crystal & space group & case & functional & remark & result \\
\hline
Ni$_{4}$Mg$_{3}$In$_{5}$ & P$\bar{4}$3m & - & LDA & - & density of states within about 0.4 eV of the Fermi level 0.504 states/eV per atom \\
Ta4Mo3 & P6/mmm & - & HSE06 & - & density of states within about 0.4 eV of the Fermi level 0.627 states/eV per atom; shear modulus (Hill average) 71.64 GPa; Young's modulus (Hill average) 194.8 GPa; elastic constant C11 374.6 GPa; elastic constant C12 208.7 GPa; elastic constant C13 140.5 GPa \\
MgMnAu$_{3}$Sn & R3m & - & N12 & not the ground state & density of states within about 0.4 eV of the Fermi level 0.608 states/eV per atom; spin polarisation near the Fermi level -45.04 %; largest spin moment on one atom 3.678 μB \\
Pd$_{9}$AlSn$_{2}$ & P$\bar{3}$m1 & - & r2SCAN & - & density of states within about 0.4 eV of the Fermi level 0.583 states/eV per atom; highest zone-centre vibration of the computed cell 216.8 cm⁻¹; energy of mixing from Pd3Sn and Pd3Al in the Pm-3m structure 10.80 meV/atom \\
BaSn$_{2}$ & P6$_{3}$/mmc & - & r²SCAN+SOC & - & density of states within about 0.4 eV of the Fermi level 0.281 states/eV per atom \\
La$_{3}$FeNiAu$_{2}$ & Cm & - & r2SCAN & not the ground state & density of states within about 0.4 eV of the Fermi level 0.801 states/eV per atom; spin polarisation near the Fermi level -19.91 %; largest spin moment on one atom 2.742 μB \\
MnCoNi$_{10}$ & C2/m & - & HSE06 & - & density of states within about 0.4 eV of the Fermi level 0.334 states/eV per atom; spin polarisation near the Fermi level -38.78 %; largest spin moment on one atom 3.962 μB \\
SrPdGe$_{3}$ & Fmm2 & - & OFR2 & - & density of states within about 0.4 eV of the Fermi level 0.331 states/eV per atom \\
Nb$_{3}$Mo$_{3}$Al$_{2}$C$_{4}$ & P3m1 & - & LDA & - & density of states within about 0.4 eV of the Fermi level 0.568 states/eV per atom \\
PdPt$_{3}$B$_{2}$ & Pm & - & LDA & - & density of states within about 0.4 eV of the Fermi level 0.276 states/eV per atom \\
Hf$_{3}$InN$_{4}$ & Pm$\bar{3}$m & - & BLYP & - & density of states within about 0.4 eV of the Fermi level 0.268 states/eV per atom \\
Ba8Cu3Au & C2/m & - & r2SCAN & - & density of states within about 0.4 eV of the Fermi level 0.917 states/eV per atom; highest zone-centre vibration of the computed cell 98.58 cm⁻¹; energy of mixing from Ba2Cu and Ba2Au in the I4/mmm structure 0.361 meV/atom \\
Re₂Se₃Te & P6̄m2 & - & rMS-RPBEl & - & density of states within about 0.4 eV of the Fermi level 0.829 states/eV per atom \\
Ti4Co7Ni & P2/m & at 20 GPa & HSE03 & - & density of states within about 0.4 eV of the Fermi level 0.907 states/eV per atom \\
SrMg$_{6}$InGa & P4mm & - & PBEsol & - & density of states within about 0.4 eV of the Fermi level 0.401 states/eV per atom; shear modulus (Hill average) 22.53 GPa; Young's modulus (Hill average) 56.68 GPa; highest zone-centre vibration of the computed cell 252.1 cm⁻¹; energy of mixing from SrMg6Ga2 and SrMg6In2 in the P4/mmm structure 1.098 meV/atom; Poisson's ratio (Hill average) 0.258 \\
Zr2SeS & Imma & - & LAK & - & density of states within about 0.4 eV of the Fermi level 0.574 states/eV per atom \\
AlSe (aluminum monoselenide) & Immm & - & rMS-RPBEl & - & density of states within about 0.4 eV of the Fermi level 0.404 states/eV per atom \\
RuIr$_{2}$ & Cmcm & lattice parameters set to RuCu$_{2}$ values & HSE06 & - & density of states within about 0.4 eV of the Fermi level 0.686 states/eV per atom \\
Ta$_{3}$Fe$_{3}$Ni$_{3}$Al$_{2}$Ga & Imm2 & - & HISS & - & density of states within about 0.4 eV of the Fermi level 0.157 states/eV per atom; spin polarisation near the Fermi level 71.23 %; largest spin moment on one atom 1.754 μB \\
AlPt & Pmma & lattice parameters set to CoPt values & HSE06 & - & density of states within about 0.4 eV of the Fermi level 0.236 states/eV per atom; highest zone-centre vibration of the computed cell 319.6 cm⁻¹ \\
In5GaP4Bi2 & P3m1 & - & r2SCAN & - & density of states within about 0.4 eV of the Fermi level 0.125 states/eV per atom \\
Zr$_{6}$In$_{3}$CAs$_{2}$ & Cm & - & optPBE-vdW & - & density of states within about 0.4 eV of the Fermi level 0.536 states/eV per atom; energy of mixing from Zr2InAs and Zr2InC in the R3m structure 38.56 meV/atom \\
Ba$_{2}$Br$_{5}$ & Ibam & - & HSE12 & - & density of states within about 0.4 eV of the Fermi level 0.153 states/eV per atom \\
ordered Ti$_{2}$Mg$_{0.5}$Cd$_{0.5}$ & Cmmm & - & r2SCAN & doubtful: the average over energy may be far from the value at the Fermi level itself, and can even change the other way & density of states within about 0.4 eV of the Fermi level 0.637 states/eV per atom \\